formula; case; method; remark; reactive adsorption energy from the gas (negative if exothermic) [eV]
F2 adsorbed on H-terminated Si(110), with one H on each top Si atom; coverage 0.80 per nm², reacted: split into 2 × F (on Si), 1 F-F bond opened; RPBE-D3//r2SCAN+rVV10; not checked against measurements; -7.05
tBuNH2 adsorbed on amorphous SiO2 with 4.1 OH per nm²; coverage 0.69 per nm², reacted: C4H12N (with H from the surface, unbound); r2SCAN+rVV10; "this method missed its lab check; one small patch, and a learned potential made the glass; the surface is metastable, as it has a lower form; other products may be lower"; -1.33
adsorption structure of GeCl4 on bare, non-hydroxylated α-Al2O3(0001); coverage 0.73 per nm², reacted: split into GeCl3 (on Al and O) and Cl (on Al), 1 Ge-Cl bond opened; ωB97M-V//r2SCAN+rVV10; "not checked against measurements; other products may be lower"; -1.99